Simulation summary

crystal, space group, observed, method, result
Sc2Hf3N4, P-3m1, -, "the Boltzmann equation for a metal (on r2SCAN's electron-phonon coupling, with PBEsol's spin-orbit correction)", "electronic mean free path ℓ at T = 300 K from r²SCAN, with any spin–orbit coupling correction included 4.8 nm; r2SCAN electron-phonon resistivity at 300 K, SOC-corrected where applicable 53.39 μΩ-cm; r2SCAN square-wire resistivity ρ (w = 8 nm, T = 300 K, any SOC correction included) 78.9 μΩ-cm; Drude transport lifetime τtr at T = 300 K 10.04 fs; resistivity anisotropy ρ_max/ρ_min (r2SCAN, with any spin-orbit correction) 1.08; phonon-limited resistivity at 300 K along the most conductive direction (r2SCAN, with any spin-orbit correction) 50.61 μΩ-cm"
Zr10RhSb5, I422, -, "the Boltzmann equation for a metal (on r2SCAN's electron-phonon coupling, with PBEsol's spin-orbit correction)", "electronic mean free path ℓ at T = 300 K from r²SCAN, with any spin–orbit coupling correction included 2.6 nm; r2SCAN electron-phonon resistivity at 300 K, SOC-corrected where applicable 127.99 μΩ-cm; r2SCAN square-wire resistivity ρ (w = 8 nm, T = 300 K, any SOC correction included) 68.0 μΩ-cm; Drude momentum relaxation time of electrons at 300 K in r2SCAN, with any spin-orbit coupling correction included 9.0 fs; resistivity anisotropy ρ_max/ρ_min 5.37; ρph(300 K) along the most conductive axis 58.55 μΩ-cm"
Pr2C2H, C2/c, -, "phonons alone in r2SCAN, at 300 K", "electronic mean free path ℓ at T = 300 K from r²SCAN, with any spin–orbit coupling correction included 5.8 nm; r2SCAN electron-phonon resistivity at 300 K, SOC-corrected where applicable 72.37 μΩ-cm"
Lu2ZrN2, Immm, -, "the Boltzmann equation for a metal (on r2SCAN's electron-phonon coupling, with PBEsol's spin-orbit correction)", "electronic mean free path ℓ at T = 300 K from r²SCAN, with any spin–orbit coupling correction included 4.4 nm; r2SCAN electron-phonon resistivity at 300 K, SOC-corrected where applicable 33.93 μΩ-cm; r2SCAN square-wire resistivity ρ (w = 8 nm, T = 300 K, any SOC correction included) 33.3 μΩ-cm; Drude momentum relaxation time of electrons at 300 K in r2SCAN, with any spin-orbit coupling correction included 8.4 fs; resistivity anisotropy ρ_max/ρ_min (r2SCAN, with any spin-orbit correction) 3.97; phonon-limited resistivity at 300 K along the most conductive direction (r2SCAN, with any spin-orbit correction) 24.13 μΩ-cm"
Sc2GaGe, Amm2, -, "phonons alone in r2SCAN, at 300 K", "electronic mean free path ℓ at T = 300 K from r²SCAN, with any spin–orbit coupling correction included 6.1 nm; r2SCAN electron-phonon resistivity at 300 K, SOC-corrected where applicable 27.70 μΩ-cm"
FeSi-type ZrSb, -, -, "the Boltzmann equation for a metal (on r2SCAN's electron-phonon coupling, with PBEsol's spin-orbit correction)", "electronic mean free path ℓ at T = 300 K from r²SCAN, with any spin–orbit coupling correction included 8.5 nm; r2SCAN electron-phonon resistivity at 300 K, SOC-corrected where applicable 24.04 μΩ-cm; r2SCAN square-wire resistivity ρ (w = 8 nm, T = 300 K, any SOC correction included) 45.2 μΩ-cm; Drude transport lifetime τtr at T = 300 K 14.4 fs; resistivity anisotropy ρ_max/ρ_min (r2SCAN, with any spin-orbit correction) 1.00; phonon-limited resistivity at 300 K along the most conductive direction (r2SCAN, with any spin-orbit correction) 24.04 μΩ-cm"
Ti4Al2CO, P-3m1, -, "phonons alone in r2SCAN, at 300 K", "electronic mean free path ℓ at T = 300 K from r²SCAN, with any spin–orbit coupling correction included 7.9 nm; r2SCAN electron-phonon resistivity at 300 K, SOC-corrected where applicable 37.02 μΩ-cm"
TiO, P-62m, "TiO (phase not stated): resistivity = 300 μΩ cm (approximate value, composition within wide homogeneity range)", "phonons alone in r2SCAN, at 300 K", "electronic mean free path ℓ at T = 300 K from r²SCAN, with any spin–orbit coupling correction included 24.2 nm; intrinsic (phonon-limited) resistivity ρ at 300 K 24.90 μΩ-cm"
In2Zr5N3, R-3m, -, "phonons alone in r2SCAN, at 300 K", "electronic mean free path ℓ at T = 300 K from r²SCAN, with any spin–orbit coupling correction included 4.3 nm; r2SCAN electron-phonon resistivity at 300 K, SOC-corrected where applicable 63.97 μΩ-cm"
NbW7, P4/mmm, -, "the Boltzmann equation for a metal (on r2SCAN's electron-phonon coupling, with PBEsol's spin-orbit correction)", "electronic mean free path ℓ at T = 300 K from r²SCAN, with any spin–orbit coupling correction included 24.3 nm; r2SCAN electron-phonon resistivity at 300 K, SOC-corrected where applicable 6.44 μΩ-cm; r2SCAN square-wire resistivity ρ (w = 8 nm, T = 300 K, any SOC correction included) 24.0 μΩ-cm; Drude transport lifetime τtr at T = 300 K 22.8 fs; resistivity anisotropy ρ_max/ρ_min (r2SCAN, with any spin-orbit correction) 1.00; phonon-limited resistivity at 300 K along the most conductive direction (r2SCAN, with any spin-orbit correction) 6.44 μΩ-cm"
L12 Ni3Si, -, -, "phonons alone in r2SCAN, at 300 K", "electronic mean free path ℓ at T = 300 K from r²SCAN, with any spin–orbit coupling correction included 9.5 nm; r2SCAN electron-phonon resistivity at 300 K, SOC-corrected where applicable 36.35 μΩ-cm"
beta-V2N, P-31m, -, "phonons alone in r2SCAN, at 300 K", "electronic mean free path ℓ at T = 300 K from r²SCAN, with any spin–orbit coupling correction included 3.7 nm; r2SCAN electron-phonon resistivity at 300 K, SOC-corrected where applicable 37.14 μΩ-cm"
Ba5YO6, C2/m, -, "phonons alone in r2SCAN, at 300 K", "electronic mean free path ℓ at T = 300 K from r²SCAN, with any spin–orbit coupling correction included 7.5 nm; r2SCAN electron-phonon resistivity at 300 K, SOC-corrected where applicable 57.87 μΩ-cm"
TcIr, P-6m2, -, "the Boltzmann equation for a metal (on r2SCAN's electron-phonon coupling, with PBEsol's spin-orbit correction)", "electronic mean free path ℓ at T = 300 K from r²SCAN, with any spin–orbit coupling correction included 7.0 nm; r2SCAN electron-phonon resistivity at 300 K, SOC-corrected where applicable 9.16 μΩ-cm; r2SCAN square-wire resistivity ρ (w = 8 nm, T = 300 K, any SOC correction included) 12.6 μΩ-cm; Drude momentum relaxation time of electrons at 300 K in r2SCAN, with any spin-orbit coupling correction included 8.9 fs; resistivity anisotropy ρ_max/ρ_min 1.09; ρph(300 K) along the most conductive axis 8.67 μΩ-cm"
Sc5GeS5, C2/m, -, "phonons alone in r2SCAN, at 300 K", "electronic mean free path ℓ at T = 300 K from r²SCAN, with any spin–orbit coupling correction included 12.5 nm; r2SCAN electron-phonon resistivity at 300 K, SOC-corrected where applicable 26.22 μΩ-cm"
PdGa, P213, -, "phonons alone in r2SCAN, at 300 K", "electronic mean free path ℓ at T = 300 K from r²SCAN, with any spin–orbit coupling correction included 12.1 nm; r2SCAN electron-phonon resistivity at 300 K, SOC-corrected where applicable 14.58 μΩ-cm"